Simulation summary

Q: What does transition-state theory on rev-vdW-DF2//r²SCAN+rVV10 give for the reaction Ge2H6(g) → Ge2H5* + H* (dissociative adsorption) at neighbouring atoms of two dimers in one row (bare Si and bare Si) on clean Si(001)-2×1 (2.36 nm² cell) (remark: r2SCAN+rVV10 missed its lab check on barriers)?
A: The log10 of the reaction rate per free site in s⁻¹ from the gas at 1 Torr and 400 °C is 4.2, the log10 of the reaction rate per free site in s⁻¹ from the gas at 1 Torr and 600 °C is 3.5, the log10 of the reaction rate per free site in s⁻¹ from the gas at 1 Torr and 800 °C is 3.1, the log10 of the reaction rate per free site in s⁻¹ from the gas at 1 Torr and 1000 °C is 2.8, the log10(k/s⁻¹) from the adsorbed state at 400 °C is 10.7 and the log10(k/s⁻¹) from the adsorbed state at 600 °C is 10.9.

Q: What does transition-state theory on HSE06-D3(BJ)//r²SCAN+rVV10 with a ωB97M-V cluster correction give for the reaction O-MoCl4* + MeOH → O-MoCl3(OMe)* + HCl (co-reactant's ligand exchange; following O-H* + MoCl5 → O-MoCl4* + HCl; the grafted Mo is bonded to one O of the surface) on SiO2(101) surface (α-cristobalite) bearing 4.9 OH/nm² as single silanols (lateral cell area of 1.63 nm²) (remark: r2SCAN+rVV10 missed its lab check on barriers; the products lie above the transition state; the saddle may be that of another motion)?
A: The log10 of the reaction rate per free site in s⁻¹ from the gas at 1 Torr and 200 °C is 2.9, the log10 of the reaction rate per free site in s⁻¹ from the gas at 1 Torr and 300 °C is 2.4, the log10 of the reaction rate per free site in s⁻¹ from the gas at 1 Torr and 400 °C is 2.1, the log10(k/s⁻¹) from the adsorbed state at 100 °C is 2.3, the log10(k/s⁻¹) from the adsorbed state at 200 °C is 4.5 and the log10(k/s⁻¹) from the adsorbed state at 300 °C is 5.8.